Simulation summary

1. Ni3Co2 (Cmmm, No. 65): r2SCAN meta-GGA formation energy 0.06 eV/atom
2. Sc3Ge4 (Cmcm): DFT (PBEsol) formation energy -0.78 eV/atom
3. strontium nitride (P-3m1, No. 164): HSE06 hybrid DFT formation energy -0.38 eV/atom [measured: Sr3N2 (phase not stated): formation enthalpy = -391 kJ/mol (298 K)]
4. PuIr3B2 (P6/mmm, No. 191): MACE-MPA-0 (machine-learned potential) formation energy -0.58 eV/atom
5. MgScRhPt (P-42m): DFT (PBEsol) formation energy -0.91 eV/atom
6. C6H28N6S6Si2 (P-1, No. 2): DFT-LDA (remark: doubtful: the cell isn't fully relaxed) formation energy -0.54 eV/atom
7. D019 Ti3Sn (P63/mmc): vdW-DF3-opt1 (remark: doubtful: it includes the strain energy of another functional's geometry) formation energy -0.33 eV/atom
8. Nb4Ni3 (P6/mmm, No. 191): HSE06 hybrid DFT formation energy -0.11 eV/atom
9. SnSiSSe3 (P21/m, No. 11): PET-OMAD-S+D3(BJ) (machine-learned potential) (remark: doubtful: it relaxed to a cell whose proportions differ from the given one's by over 8%) formation energy -0.42 eV/atom
10. KNaCdSnS4 (I-4, No. 82): PET-OMat-S (machine-learned potential) formation energy -0.84 eV/atom
11. C18H10Cl2O2Te2 (P21/c, No. 14): r²SCAN+D3(BJ) formation energy -0.10 eV/atom
12. MgCd4Se5 (I-4, No. 82): DFT (PBEsol) formation energy -0.69 eV/atom
13. NaLi4CrO4 (Pmmn, No. 59): PBE+U formation energy -1.97 eV/atom
14. MnNi8Pt2Pd (Amm2): r2SCAN meta-GGA formation energy -0.13 eV/atom
15. PbGeTe6 (P4/mmm, No. 123): DFT (PBEsol) formation energy -0.05 eV/atom
16. FeCo5Cd2 (I4/mmm, No. 139): r2SCAN meta-GGA formation energy 0.12 eV/atom